- ZrRuNiIn [F-43m], Hf substituting for Zr, 1 in 8: DFT-PBEsol density of states within about 0.4 eV of the Fermi energy 0.659 states/eV per atom
- titanium platinum germanide TiPtGe2 [#26], (010) surface, film thickness 19.3 Å: r2SCAN+rVV10 (remark: doubtful: it includes the strain energy of another functional's geometry) specific surface energy 1.66 J/m²
- Sc-Zr-Al compound Sc2ZrAl5 [#139], (100) surface, film thickness 8.2 Å: DFT-PBEsol specific surface energy 1.49 J/m²
- Rh-Ag-Cu-Al compound RhAgCu5Al [#25]: DFT-PBEsol density of states within about 0.4 eV of the Fermi energy 0.464 states/eV per atom
- A15 PdV3: vdW-DF3-opt1 density of states within about 0.4 eV of the Fermi energy 1.344 states/eV per atom
- Ru-Co compound Ru7Co3 [#187]: MACE-MPA-0 (machine-learned potential) elastic modulus C44 139.9 GPa, Poisson's ratio (Voigt–Reuss–Hill average) 0.252
- Mg4La2PtPd [Amm2], (010) surface, 8.5 Å film: DFT-r2SCAN average nearest-neighbor distance 2.758 Å, extent of the slab's atomic coordinates along the surface normal 6.566 Å, shortest interatomic distance 2.670 Å
- chalcopyrite AgAlTe2, substitutional Hg impurity at the Ag site (Hg_Ag), 1 out of 8: optB88-vdW (remark: doubtful) calculated maximum gap around the Fermi energy 0.861 eV; vs observed: undoped AgAlTe2 (I-42d): band gap = 2.27 eV
- ZrNiZn3 [P21/m]: DFT-r2SCAN shortest interatomic distance 2.418 Å
- BaScCuTe3 [Cmcm], Pb substituting for Ba, 1 in 6: DFT-r2SCAN a 4.312 Å, lattice parameter b 14.77 Å, unit-cell parameter c 11.03 Å, mean dopant–neighbour distance over the 10 closest atoms 3.572 Å, relative change in mean atomic volume -1.140 %
- ordered Sc0.5In0.5N [#160], substitutional O impurity at the N site (O_N) (site 2 of 8), 1 out of 24: DFT-r2SCAN substitutional energy -2.68 eV
- LuTlPo2 [R-3m], (11-20) surface, 6.6 Å film: DFT-r2SCAN electron affinity χ 3.62 eV
- lanthanum tin oxide La4Sn2O [#139], (100) surface, film thickness 9.6 Å: r2SCAN+D3(BJ)-ATM WF 2.78 eV
- zinc oxide ZnO [#62], (100) surface, film thickness 19.8 Å: DFT-PBEsol specific surface energy 0.78 J/m²
- CoAgCu [C2/m], (110) surface, 10.1 Å film: HSEsol (remark: doubtful: the cells may be in different spin or electronic states, so their differences needn't come from the stated change) magnetization M 0.68 Bohr magnetons per atom
- palladium telluride Pd3Te2 [#155], (0001) surface, film thickness 7.9 Å: DFT-PBEsol WF 5.09 eV
- Co2PtNi2 [I4/mmm]: r2SCAN+rVV10 (remark: doubtful: it includes the strain energy of another functional's geometry) formation energy per atom -0.01 eV/atom
- yttrium scandium nitride YScN2 [#141], (001) surface, film thickness 9.3 Å: MS2 electron affinity χ 2.85 eV
- Sc6PdSi2 [P31m], Ge substituting for Si, 1 in 6: DFT-PBEsol (remark: doubtful: the cells may differ in a second way, such as a distortion that only some of them made, so their differences needn't come from the stated change) substitutional energy -0.28 eV
- zirconium platinum palladium silicide Zr2Pt3PdSi4 [#115], neutral Zr interstitial (Zr_i), 40-atom supercell: DFT-r2SCAN density of states within about 0.4 eV of the Fermi energy 0.397 states/eV per atom
- Cs2SnCl2I2 [I4/mmm], (100) surface, 11.1 Å film: DFT-HSE06 calculated electronic band gap 2.93 eV; vs observed: bulk Cs2SnCl2I2 (I4/mmm): optical gap = 2.62 eV (powder, diffuse reflectance)
- Nb-Ag-In compound NbAgIn2 [#123]: rev-vdW-DF2 density of states within about 0.4 eV of the Fermi energy 0.417 states/eV per atom
- V2Co2Zn [P4/mbm]: DFT-r2SCAN density of states within about 0.2 eV of the Fermi energy 0.676 states/eV per atom, Voigt–Reuss–Hill shear modulus 70.54 GPa, VRH-averaged elastic modulus E 189.9 GPa, elastic modulus C11 269.5 GPa, elastic modulus C12 167.6 GPa, elastic modulus C13 168.3 GPa
- N2O6Pd [#14]: HISS (remark: doubtful) directional harmonic mean hole mass ⟨1/m_h*⟩⁻¹ 3.750 m₀
- silver cadmium gallium sulfide AgCd2GaS4 [#31], substitutional Co impurity at the Ga site (Co_Ga), 1 out of 4: N12 (remark: doubtful: the moment doesn't fit the electron count, so bands are partly filled on this k-mesh) net magnetic moment of the simulation cell (spin only) 3.869 μB, largest atomic spin magnetic moment 2.299 μB
- Sr2MgSb2 [Cmc21], (010) surface, 8.8 Å film: DFT-HSE06 ionisation energy 3.41 eV
- copper tin bromide Cu2SnBr6, neutral Cu on the Sn site (Cu_Sn) in a sheet, 36-atom supercell: r2SCAN+D3(BJ) net magnetic moment of the simulation cell (spin only) 1.001 μB, largest atomic spin magnetic moment 0.523 μB
- strontium ruthenium iridium silicide SrRuIrSi2 [#119], substitutional Ag impurity at the Ru site (Ag_Ru), 1 out of 5: DFT (LDA) density of states within about 0.4 eV of the Fermi energy 0.380 states/eV per atom
- LiTlSe2 [I-42d], (110) surface, 10.5 Å film: DFT-r2SCAN specific surface energy 0.36 J/m²
- niobium selenide Nb5Se4 [#87], substitutional Ti impurity at the Nb site (Ti_Nb) (7-fold site), 1 out of 15: DFT-PBEsol substitutional energy -0.91 eV
- K2HgGeSe4 [I-42m], (100) surface, 11.9 Å film: DFT-r2SCAN specific surface energy 0.23 J/m²
- V3PtN [C2/m], (100) surface, 13.2 Å film: PET-OMat-S (machine-learned potential) specific surface energy 2.54 J/m²